Computed values

At the HSE06 with spin–orbit coupling level, holes in Pb3TiO5 (space group P21) shows a largest ratio of power factor to scattering time at 300 K of 4.4 ×10¹⁰ W/(m K² s), a largest ratio of power factor to scattering time at 600 K of 10 ×10¹⁰ W/(m K² s) and a largest ratio of power factor to scattering time at 900 K of 14 ×10¹⁰ W/(m K² s).

According to r²SCAN with spin–orbit coupling, electron transport in Ca₄F₂O₃ (space group C2/m) has a largest ratio of power factor to scattering time at 300 K of 6.2 ×10¹⁰ W/(m K² s), a largest ratio of power factor to scattering time at 600 K of 18 ×10¹⁰ W/(m K² s) and a largest ratio of power factor to scattering time at 900 K of 31 ×10¹⁰ W/(m K² s).

At the HSE06 with spin–orbit coupling level, p-type carriers in HLiO₇SrTa₂ (space group Ama2) shows a largest ratio of power factor to scattering time at 300 K of 14 ×10¹⁰ W/(m K² s), a largest ratio of power factor to scattering time at 600 K of 37 ×10¹⁰ W/(m K² s) and a largest ratio of power factor to scattering time at 900 K of 50 ×10¹⁰ W/(m K² s).

According to r²SCAN with spin–orbit coupling, p-type carriers in NbRhSn (space group F4̄3m) (remark: The undoped crystal's own electrons and holes change the coefficient by 10 μV/K or more up to 10¹⁹ per cm³ at 900 K, and the second set's often at heavier doping and lower temperature too. Those values hang on the gap, and on giving electrons and holes the same relaxation time. HSE06 gives these bands a gap of 1.28 eV) has a largest ratio of power factor to scattering time at 300 K of 47 ×10¹⁰ W/(m K² s), a largest ratio of power factor to scattering time at 600 K of 130 ×10¹⁰ W/(m K² s) and a largest ratio of power factor to scattering time at 900 K of 170 ×10¹⁰ W/(m K² s).